Calculated properties

Calculations on gaseous Te(NMe2)2 (name: bis(dimethylamido)tellurium) with binary-encounter-Bethe (BEB) theory on G0W0 levels//ωB97X-D3(BJ) (remark: not checked against measurements) yield a total electron ionization cross section at 50 eV of 22.2 Å², a total electron ionization cross section at 70 eV of 23.0 Å², a total electron ionization cross section at 100 eV of 21.9 Å², a total electron ionization cross section at 200 eV of 17.0 Å², a total electron ionization cross section at 500 eV of 9.76 Å² and a total electron ionization cross section at 1000 eV of 5.87 Å².
Calculations on gaseous Cr(CO)5(PH3) (name: pentacarbonyl(phosphine)chromium) with binary-encounter-Bethe (BEB) theory on Hartree-Fock orbitals with an ωB97M-V threshold (remark: not checked against measurements; its ionization threshold is unsure) yield a total electron ionization cross section at 50 eV of 17.9 Å², a total electron ionization cross section at 70 eV of 20.0 Å², a total electron ionization cross section at 100 eV of 20.5 Å², a total electron ionization cross section at 200 eV of 17.5 Å², a total electron ionization cross section at 500 eV of 11.0 Å² and a total electron ionization cross section at 1000 eV of 6.82 Å².
Calculations on gaseous Hf(NMe2)3 (name: tris(dimethylamido)hafnium) with binary-encounter-Bethe (BEB) theory on G0W0 levels//ωB97X-D3(BJ) (remark: not checked against measurements) yield a total electron ionization cross section at 50 eV of 31.0 Å², a total electron ionization cross section at 70 eV of 32.3 Å², a total electron ionization cross section at 100 eV of 31.1 Å², a total electron ionization cross section at 200 eV of 24.4 Å², a total electron ionization cross section at 500 eV of 14.2 Å² and a total electron ionization cross section at 1000 eV of 8.55 Å².
Calculations on gaseous Zr(MeCp)2 (name: bis(methylcyclopentadienyl)zirconium) with binary-encounter-Bethe (BEB) theory on G0W0 levels//ωB97X-D3(BJ) (remark: not checked against measurements) yield a total electron ionization cross section at 50 eV of 37.1 Å², a total electron ionization cross section at 70 eV of 38.2 Å², a total electron ionization cross section at 100 eV of 36.4 Å², a total electron ionization cross section at 200 eV of 28.1 Å², a total electron ionization cross section at 500 eV of 16.2 Å² and a total electron ionization cross section at 1000 eV of 9.75 Å².
Calculations on gaseous Si(NMe2)3 (name: tris(dimethylamido)silicon) with binary-encounter-Bethe (BEB) theory on G0W0 levels//ωB97X-D3(BJ) (remark: not checked against measurements) yield a total electron ionization cross section at 50 eV of 28.5 Å², a total electron ionization cross section at 70 eV of 29.9 Å², a total electron ionization cross section at 100 eV of 28.9 Å², a total electron ionization cross section at 200 eV of 22.6 Å², a total electron ionization cross section at 500 eV of 13.1 Å² and a total electron ionization cross section at 1000 eV of 7.92 Å².
Calculations on gaseous FeCpEt(CO) (name: carbonyl(cyclopentadienyl)(ethyl)iron) with binary-encounter-Bethe (BEB) theory on G0W0 levels//ωB97X-D3(BJ) (remark: not checked against measurements; a ground state's spin is unsure) yield a total electron ionization cross section at 50 eV of 23.5 Å², a total electron ionization cross section at 70 eV of 25.3 Å², a total electron ionization cross section at 100 eV of 25.2 Å², a total electron ionization cross section at 200 eV of 20.8 Å², a total electron ionization cross section at 500 eV of 12.8 Å² and a total electron ionization cross section at 1000 eV of 7.87 Å².
Calculations on gaseous GaMe(nBu) (name: butyl(methyl)gallium) with binary-encounter-Bethe (BEB) theory on G0W0 levels//ωB97X-D3(BJ) (remark: not checked against measurements) yield a total electron ionization cross section at 50 eV of 18.1 Å², a total electron ionization cross section at 70 eV of 18.9 Å², a total electron ionization cross section at 100 eV of 18.3 Å², a total electron ionization cross section at 200 eV of 14.4 Å², a total electron ionization cross section at 500 eV of 8.60 Å² and a total electron ionization cross section at 1000 eV of 5.29 Å².
With binary-encounter-Bethe (BEB) theory on G0W0 levels//ωB97X-D3(BJ), we obtain for gaseous GaH2(OH2) (name: aquadihydridogallium) (remark: not checked against measurements) a total electron ionization cross section at 50 eV of 6.82 Å², a total electron ionization cross section at 70 eV of 7.11 Å², a total electron ionization cross section at 100 eV of 6.91 Å², a total electron ionization cross section at 200 eV of 5.66 Å², a total electron ionization cross section at 500 eV of 3.57 Å² and a total electron ionization cross section at 1000 eV of 2.27 Å².